Computed values

When Cs3AcV2S8 (P-3m1) is calculated with r2SCAN+rVV10 shifted to the HSE06 gap, the calculated onset–gap separation (E_onset − E_gap) is 0.07 eV, the direct absorption onset at α = 10 μm⁻¹ is 2.59 eV, the optical absorption coefficient for vertical transitions at a wavelength of 589 nm is 0.00 per μm and the η_max of an ideal 0.5 μm thick solar cell (direct transitions only) is 15.0 %.

When orthorhombic PbPuO4 (Pbcm) is calculated with r2SCAN shifted to the HSE06 gap, the calculated onset–gap separation (E_onset − E_gap) is 0.20 eV, the direct absorption onset at α = 10 μm⁻¹ is 2.23 eV, the optical absorption coefficient for vertical transitions at a wavelength of 589 nm is 2.5 per μm and the η_max of an ideal 0.5 μm thick solar cell (direct transitions only) is 18.9 %.

When rhombohedral Sn2SeI2 (R-3m) is calculated with r2SCAN+rVV10 shifted to the HSE06 gap, the calculated onset–gap separation (E_onset − E_gap) is 0.57 eV, the direct absorption onset at α = 10 μm⁻¹ is 2.04 eV, the optical absorption coefficient for vertical transitions at a wavelength of 589 nm is 13 per μm and the η_max of an ideal 0.5 μm thick solar cell (direct transitions only) is 21.6 %.

We ran r2SCAN shifted to the HSE06 gap + spin-orbit coupling on WMoTe2Se2 (P3m1) and found that its calculated onset–gap separation (E_onset − E_gap) is 0.87 eV, its direct absorption onset at α = 10 μm⁻¹ is 1.65 eV, its optical absorption coefficient for vertical transitions at a wavelength of 589 nm is 24 per μm and its η_max of an ideal 0.5 μm thick solar cell (direct transitions only) is 5.7 %.